LiMnCrO4 in Imma; r2SCAN+U; energy above hull: 0.0 meV/atom; density: 4.30 g/cm³
Li2BaGeTe4 in I-42m; r2SCAN+rVV10; quadrupole coupling size (Ba): 8.35 MHz; highest NQR line (Ba): 4.17 MHz; field gradient Vzz (Ge): 0.67 ×10²¹ V/m²; field gradient's asymmetry (Ge): 0.00; quadrupole coupling size (Ge): 3.17 MHz; highest NQR line (Ge): 0.529 MHz
PtAu2F8 in P-1; r2SCAN+rVV10 shifted to the HSE06 gap; refractive index at 589 nm (at 39° from b): 0.95; refractive index at 589 nm (at 28° from a): 2.32; refractive index at 589 nm (at 57° from c): 2.55
KAcCuO3 in C2/m; r2SCAN meta-GGA; hole mass (along b): 0.28 m_e; hole mass (at 5° from a): 7.8 m_e
Na2Cr3Cl8 in C2/m; r2SCAN+U+rVV10; volume: 23.4 Å³/atom
SrIrF6 in R-3; r2SCAN meta-GGA; nearest neighbours (Ir–F): 1.94 Å; nearest neighbours (Sr–F): 2.44 Å
VO2F (vanadium dioxyfluoride) in P2_12_12_1; r2SCAN shifted to the HSE06 gap; refractive index at long wavelengths: 2.12; electronic permittivity: 4.48; refractive index at 589 nm: 2.23; birefringence at long wavelengths: 0.182; birefringence at 589 nm: 0.211; Abbe number: 12
MgPd2In in Cmcm; r2SCAN meta-GGA; mean Bader charge (Mg): 1.60 e; mean Bader charge (Pd): -1.03 e; mean Bader charge (In): 0.47 e
La2AgO2 in I4/mmm; r2SCAN meta-GGA; resistivity times mean free path along worst axis: 935 ×10⁻¹⁶ Ω m²
Sc6Mn2Sb in Immm; r2SCAN meta-GGA; electrons per atom (filled shells, Sb 5p): 4.0; band centre from the Fermi level (filled shells, Sb 5p): -3.47 eV
ScCoSn2 in Cmcm; r2SCAN meta-GGA; nearest neighbours (Co–Sn): 2.62 Å; nearest neighbours (Sc–Co): 2.80 Å
Sc6RuIr5 in Cmmm; r2SCAN meta-GGA; nearest neighbours (Sc–Ru): 2.76 Å; nearest neighbours (Sc–Ir): 2.77 Å